DFT results

[r2SCAN meta-GGA] amorphous In-Ga-Zn oxide (In:Ga:Zn = 2:3:1), Ga atom (bonded to 4 O; 3.09 Å from the defect) at interstitial H (charge -1; as H on metal; nearest metals Zn at 1.6 Å, Zn at 1.8 Å, In at 2.6 Å, Ga at 3.1 Å and Ga at 3.4 Å) (remark: not checked against measurements; a learned potential made the glass; usually not the lowest form at this charge; includes a lasting rearrangement of the glass; without the cell's charged background, about 0.2 eV higher per unit of positive charge; with the core hole its sign may differ): ΔEB(Ga 1s, initial state) with respect to the pristine-film Ga average = -0.01 eV, initial-state chemical shift of the Ga 1s XPS binding energy from the same atom's defect-free value = -0.38 eV
[transition-state theory on HSE06-D3(BJ)//r²SCAN+rVV10] Si(110), with one H on each top Si atom, etch step (*Si)SiF3 + HCl(g) → *SiH + SiClF3(g) (HCl breaking the last Si-Si back bond; once the site has reacted with 2 HF), 1.25 nm² cell (remark: r2SCAN+rVV10 missed its lab check on barriers; a lower path may exist): decadic logarithm of the barrier-crossing frequency per vacant site in s⁻¹ from the gas at 1 Torr and 25 °C = -39.9, decadic logarithm of the barrier-crossing frequency per vacant site in s⁻¹ from the gas at 1 Torr and 250 °C = -21.7, decadic logarithm of the barrier-crossing frequency per vacant site in s⁻¹ from the gas at 1 Torr and 600 °C = -11.8, log₁₀ of the surface reaction rate constant k (s⁻¹) from the adsorbed state at 25 °C = -34.0, log₁₀ of the surface reaction rate constant k (s⁻¹) from the adsorbed state at 250 °C = -14.7
[r2SCAN meta-GGA] P on Si's site with added H near the interface of HfO2 on Si(001), 8.5 Å into the Si from interface 1, the upper (001) face of Si against HfO2 (remark: one site in one model; the passivant doesn't stay bonded at the defect; not checked against measurements): binding energy ΔEb at EF − EV(Si) = 0 (reference: H interstitial 7.9 Å into the Si, positive for a bound state) = -0.38 eV, binding energy Eb vs. H_i located 7.9 Å into the Si (EF at mid-gap of Si, positive = bound) = 0.30 eV, binding energy relative to interstitial H at a depth of 7.9 Å in the Si (positive if bound) with the Fermi level at the Si conduction band minimum = 0.68 eV
[r²SCAN+rVV10] cubic zinc-blende GaN with 4.17% of the cations substituted by Dy, fully relaxed, single Ga46Dy2N48 SQS (remark: not checked against measurements): a = 4.521 Å